Calculated properties

We ran GGA-PBE on the (11-20) surface of MnZnOTe (space group P3m1) (3.9 Å film) and found that its average nearest-neighbor distance is 2.097 Å, its vertical distance between the film's topmost and bottommost nuclei is 3.309 Å and its minimum interatomic distance is 1.930 Å.
When the (112̄0) facet of ordered In₀.₅Ga₀.₅P₀.₅Sb₀.₅ (space group R3m, No. 160) (8.6 Å film) is calculated with GGA-PBE, the average nearest-neighbor distance is 2.533 Å, the vertical distance between the film's topmost and bottommost nuclei is 7.739 Å and the minimum interatomic distance is 2.398 Å.
We ran GGA-PBE on the (101) facet of φ-AgIn₂ (space group I4/mcm, No. 140) (6.6 Å film) and found that its average nearest-neighbor distance is 2.891 Å, its vertical distance between the film's topmost and bottommost nuclei is 5.239 Å and its minimum interatomic distance is 2.849 Å.
We ran GGA-PBEsol on the (001) facet of α-NaVO₃ (11.1 Å film) and found that its average nearest-neighbor distance is 1.812 Å, its vertical distance between the film's topmost and bottommost nuclei is 9.950 Å and its minimum interatomic distance is 1.625 Å.
When the (112̄0) facet of wurtzite InSb (4.7 Å film) is calculated with GGA-PBE, the average nearest-neighbor distance is 2.812 Å, the vertical distance between the film's topmost and bottommost nuclei is 2.945 Å and the minimum interatomic distance is 2.812 Å.
When the (0001) surface of InGaO3 (space group R-3) (9.5 Å film) is calculated with GGA-PBE, the average nearest-neighbor distance is 2.007 Å, the vertical distance between the film's topmost and bottommost nuclei is 7.348 Å and the minimum interatomic distance is 1.931 Å.
When the (10-10) surface of Cd3Zn3TeS2Se3 (space group P31m) (18.9 Å film) is calculated with GGA-PBE, the average nearest-neighbor distance is 2.463 Å, the vertical distance between the film's topmost and bottommost nuclei is 17.22 Å and the minimum interatomic distance is 2.274 Å.
When the (110) facet of chalcopyrite CuInTe₂ (4.4 Å film) is calculated with GGA-PBEsol, the average nearest-neighbor distance is 2.568 Å, the vertical distance between the film's topmost and bottommost nuclei is 2.795 Å and the minimum interatomic distance is 2.493 Å.
When the (111) facet of L12 NiAu₃ (4.6 Å film) is calculated with GGA-PBEsol, the average nearest-neighbor distance is 2.651 Å, the vertical distance between the film's topmost and bottommost nuclei is 2.455 Å and the minimum interatomic distance is 2.651 Å.
When the (001) surface of CsSi (space group Cmcm) (11.7 Å film) is calculated with GGA-PBEsol, the average nearest-neighbor distance is 2.897 Å, the vertical distance between the film's topmost and bottommost nuclei is 11.82 Å and the minimum interatomic distance is 2.183 Å.
When a (100)-oriented film of PdNi (about 13 Å thick ({111} on the underlying cubic axes), with Pt for the outermost Pd) is calculated with GGA-PBEsol, the average nearest-neighbor distance is 2.516 Å, the out-of-plane distance between the outermost atoms is 10.75 Å and the substituent–host NN distance in the slab is 2.553 Å.
We ran GGA-PBEsol on a (110)-oriented film of CoSi₂ (about 8 Å thick, with Cu for the outermost Si) and found that its average nearest-neighbor distance is 2.252 Å, its out-of-plane distance between the outermost atoms is 5.640 Å and its substituent–host NN distance in the slab is 2.306 Å.
When the (001) surface of Sn4Ge3 (space group C2/m) (12.3 Å film) is calculated with GGA-PBEsol, the average nearest-neighbor distance is 2.810 Å, the vertical distance between the film's topmost and bottommost nuclei is 10.03 Å and the minimum interatomic distance is 2.697 Å.
When the (110) facet of NaCl-type LaSe (4.3 Å film) is calculated with GGA-PBEsol, the average nearest-neighbor distance is 2.883 Å, the vertical distance between the film's topmost and bottommost nuclei is 2.407 Å and the minimum interatomic distance is 2.883 Å.
We ran r²SCAN+rVV10 on a 2D form of B₂O₃ (space group R3̄c, No. 167) (4 layers) and found that its average nearest-neighbor distance is 1.367 Å, its out-of-plane distance between the outermost atoms is 8.935 Å and its mean interlayer distance is 2.972 Å.
When the (11-20) surface of SrCu2Ga (space group R-3m) (6.3 Å film) is calculated with GGA-PBEsol, the average nearest-neighbor distance is 2.587 Å, the vertical distance between the film's topmost and bottommost nuclei is 4.460 Å and the minimum interatomic distance is 2.416 Å.